DFT results

Formula	Case	Method	Remark	Result
a-HfO2 (6.7 OH/nm²)	reaction O-[C6H15Si]* + Hf(NMe2)4 → O-Hf(NMe2)3* + [C6H15Si]NMe2 (Hf(NMe2)4 = tetrakis(dimethylamido)hafnium) at a full inhibitor layer of butyl(dimethylamino)dimethylsilane (bound by SiMe2(nBu)(NMe2) + H* → SiC6H15* + C2H7N; 2.5 per nm²), less one molecule per cell,, surface cell area 1.19 nm², p = 10 Pa	transition-state theory on rev-vdW-DF2//r2SCAN+rVV10	not checked against measurements; from a constrained structure, not a true saddle; one patch of a glass that a learned potential made; with estimated vibrations	log10 of the first-order rate constant for reaction of the adsorbed species, in s⁻¹, at 250 °C -4.9
clean Ru(0001) surface	HfCl4 adsorbed on a full inhibitor layer of butyltrihydroxysilane (bound by Si(nBu)(OH)3 → SiC4H11O3* + ½ H2; 5.1 per nm²), surface cell area 1.57 nm², p = 10 Pa	transition-state theory on optB88-vdW//r2SCAN+rVV10	not checked against measurements; with estimated vibrations	log10 of the equilibrium fractional coverage by the intact molecule at 250 °C, ignoring reactions -8.7
clean Cu(111) surface	H2O adsorbed on a full inhibitor layer of butanoic acid (bound by nPrCOOH → C4H7O2* + ½ H2; 6.1 per nm²), A = 1.48 nm² per cell	optB88-vdW//r2SCAN+rVV10	r2SCAN+rVV10 missed its lab check on layers' densities and losses; includes a rearrangement of the surface	ΔE_ads for the molecularly adsorbed state (negative = stable) -0.70 eV
clean W(110) surface	HfCl4 adsorbed on a full inhibitor layer of 1,3-dimethylimidazol-2-ylidene (bound by IMe → C5H7N2* + ½ H2; 3.4 per nm²), A = 1.48 nm² per cell	transition-state theory on r2SCAN+rVV10	not checked against measurements; with estimated vibrations	log10 of the desorption prefactor of the molecularly adsorbed species in s⁻¹ at 250 °C 18.3